Computed values

harmonic transition-state theory on optB88-vdW//rev-vdW-DF2 predicts that the Ir(CH2CHCH2)3* + O* → Ir(CH2CHCH2)2(CH2CCH2)* + OH* step on the (111) surface of Ir (remark: the same calculation in rev-vdW-DF2 missed its lab check on barriers; a lower path, on which other bonds change too, may exist) has a log10(kf/s⁻¹) at 200 °C, per site at unit coverages of 2.1, a log10(kf/s⁻¹) at 300 °C, per site at unit coverages of 4.1, a log10(kf/s⁻¹) at 400 °C, per site at unit coverages of 5.4 and a log10 of the reverse rate constant in s⁻¹ at 300 °C, per site at unit coverages of -16.8.
harmonic transition-state theory on RPBE//rev-vdW-DF2 predicts that the reaction AlH2(N(CH3)3)* → AlH2* + N(CH3)3* on Rh(111) has a log10(kf/s⁻¹) at 200 °C of 2.9, a log10(kf/s⁻¹) at 300 °C of 4.8 and a log10(kf/s⁻¹) at 400 °C of 6.1.
harmonic transition-state theory on r²SCAN+rVV10//rev-vdW-DF2 gives CH2CHCHO* → CH2CHCO* + H* on Ru(0001) (remark: the same calculation in rev-vdW-DF2 missed its lab check on barriers) a log10(kf/s⁻¹) at 200 °C of 12.3, a log10(kf/s⁻¹) at 300 °C of 12.4, a log10(kf/s⁻¹) at 400 °C of 12.5, a log10 of the reverse rate constant in s⁻¹ at 300 °C, per site at unit coverages of 8.1 and a log10 γ at 300 °C, γ = reaction probability per gas-surface collision of 0.0.
harmonic transition-state theory on optB88-vdW//rev-vdW-DF2 predicts that the reaction Mo((CH3)3CN)2Cl2* + SiH3* → Mo((CH3)3CN)2Cl* + SiH3Cl* on Mo(110) (remark: the same calculation in rev-vdW-DF2 missed its lab check on barriers; only an estimate, as no saddle converged) has a log10(kf/s⁻¹) at 200 °C, per site at unit coverages of 2.6, a log10(kf/s⁻¹) at 300 °C, per site at unit coverages of 4.3, a log10(kf/s⁻¹) at 400 °C, per site at unit coverages of 5.4 and a log10 of the reverse rate constant in s⁻¹ at 300 °C, per site at unit coverages of 11.8.